La2HfSe5 (Pnma), neutral V_Se center, Se-rich regime by r2SCAN+rVV10 -> formation energy E_f 3.16 eV
In5P3Te3 (Pmm2) by HSE06 hybrid DFT -> formation enthalpy -0.36 eV per atom
BiCuP2Se6 (R-3) by r2SCAN meta-GGA -> ion-clamped dielectric constant (r²SCAN) 9.28
La5AuTe4(1 1 0) surface (I4/m) by r2SCAN+rVV10 -> specific surface energy 0.80 J/m^2
TlNdS2 (R-3m) by r2SCAN+rVV10 -> theoretical density 6.19 g cm⁻³, energy above the lowest-energy combination of other phases -10 meV atom⁻¹
CaAl2O4 (monocalcium aluminate) (P21/c), (1 0 0)-oriented surface by r2SCAN meta-GGA -> IP 5.02 eV
tetragonal magnesium orthotitanate by HSE06, of the electrons alone, at long wavelengths -> birefringence 0.018, refr. index 1.888; vs experiment: Mg2TiO4 (cubic, Fd-3m): refractive index = 1.959 (at 589 nm)
perovskite potassium nickel trifluoride(3 1 0) surface by r2SCAN meta-GGA (remark: on (310), N next to Ni, H to F) -> E_ads(dissociated NH3, adjacent fragments, r2SCAN) 0.44 eV
CaHf3N4 (P63/mmc), (10-10) surface by r2SCAN meta-GGA -> WF 2.59 eV
Zr5Hg3(1 1 0) surface (P4/mmm) by r2SCAN meta-GGA -> specific surface energy 1.46 J/m^2
BaTiTeO6 (P-31c) by r2SCAN meta-GGA -> atomic volume 15.1 Å^3/atom
CeScSi (I4/mmm) by r2SCAN+rVV10 -> magnetic moment per atom 0.68 μB/atom
scheelite-type yttrium orthovanadate(1 1 2) surface (I41/a), on: cation by r2SCAN meta-GGA -> CO adsorption energy (ΔE_ads) at a cationic metal or metalloid center -0.51 eV
YTa7O19 (yttrium heptatantalate) (P-6c2) by evGW0 from r2SCAN -> evGW0 direct band gap 5.30 eV
Ca3In2O6 (Pmc21), elements: metals by r2SCAN meta-GGA -> minimum swap energy ΔE_swap over pairs of unlike atoms -0.22 eV
ErAuPb(1 1 0) surface (F-43m) by r2SCAN meta-GGA -> WF 3.93 eV